Calculated properties

cyclo-CH2CH2CH2CH2CH adsorbed on Mo(111)
functional: r²SCAN+rVV10//rev-vdW-DF2
remark: the same calculation in rev-vdW-DF2 missed its lab check
energy of formation from CH4(g) and H2(g): 3.44 eV

NH2NH adsorbed on Ru(0001) precovered with 1.3 dmbd per nm², 1.59 nm² cell, dmbd: 2,3-dimethylbutadiene
functional: r²SCAN+rVV10//rev-vdW-DF2
remark: the same calculation in rev-vdW-DF2 missed its lab check on clean surfaces
energy of formation from NH3(g) and H2(g): 0.33 eV